| formula | system | theory | remark | energy of the crystal that it was cut from relative to the bulk monoclinic (P21/c) phase [meV per cation] |
|---|---|---|---|---|
| a free-standing (001) film of 8 cation layers cut from polar orthorhombic (Pca21) ZrO2 | polar axis c, with 2 × (O replaced by 2 F) on each face per 27 Å² cell, faces named by its polarization as cut | LDA on r2SCAN+rVV10 geometries | not checked against measurements | 40.1 |